Calculated properties

| formula | space group | case | method | remark | result |
|---|---|---|---|---|---|
| MgCa₄Te₅ | R3̄m | neutral V(Te) (site 1 of 3), 30-atom cell, from the pure elements | DFT (PBEsol) | - | defect formation enthalpy ΔHf 3.95 eV |
| Co₂SrO₃ | Cmmm | - | DFT (PBEsol) | doubtful: it relaxed to a cell whose proportions differ from the given one's by over 8% | density of states within about 0.4 eV of the Fermi energy 0.791 states/eV per atom; electron spin polarization in an energy window around EF -67.69 %; largest local magnetic moment (spin contribution) 1.313 Bohr magnetons |
| tetragonal Pt₂Si | - | Ag(Si), 1 in 8 | optB86b-vdW | doubtful: it includes the strain energy of another functional's geometry | substitution energy E_sub 3.09 eV |
| ScHf3N2 | P-3m1 | neutral N interstitial, 36-atom cell | r2SCAN meta-GGA | - | density of states within about 0.4 eV of the Fermi energy 0.547 states/eV per atom |
| CmAs | - | (001) film, about 12 Å thick, with Sn for the outermost Cm | HSE06 hybrid DFT | - | theoretical band gap 0.00 eV |
| In₂PdZr | Cmcm | - | DFT-LDA | - | density of states within about 0.2 eV of the Fermi energy 0.604 states/eV per atom |
| WMo2S4Te2 | Cm | sheet, 2 layers | rev-vdW-DF2 | - | theoretical minimum direct band gap 1.366 eV |
| CuNi₂Mo | P4/mmm | - | DFT (PBEsol) | - | c13 198.8 GPa; c33 261.4 GPa; c44 145.6 GPa; Poisson's ratio νH in the Hill approximation 0.323; speed of sound (longitudinal, polycrystalline) 5.934 km s⁻¹; transverse sound velocity vt of the polycrystalline aggregate 3.035 km s⁻¹ |
| Al₅Co₄Mn | P4/mmm | - | vdW-DF-C09 | doubtful: it includes the strain energy of another functional's geometry | E_f -0.53 eV atom⁻¹ |
| CsRb3Mg4P4 | I4mm | - | HSE06 hybrid DFT | - | electron effective mass m* 0.20 m_e |
| Cu₂CaO₃ | Pmmn | Cl(O) (4-fold site), 1 in 24 | TASK | - | density of states within about 0.4 eV of the Fermi energy 0.262 states/eV per atom |
| V5Cr3 | P4/mmm | (110) surface, 6.1 Å film | DFT (PBEsol) | - | E_vac − EF 4.86 eV |
| Hf5MoRu4 | P4/mmm | (101) surface, 6.3 Å film | HSE06 hybrid DFT | - | theoretical band gap 0.00 eV |
| PdS | P4₂/mmc | Se(S), 12.5% Se | SG4 | - | theoretical energy of the lowest unoccupied state relative to the highest occupied state 0.000 eV |
| MgSc2Hf | P4/mmm | - | SevenNet-0 (machine-learned potential) | - | incompressibility 59 GPa |
| WSTe | - | neutral V(Te) in a sheet, 48-atom cell | HISS | doubtful | E_vac − E_CBM 4.78 eV |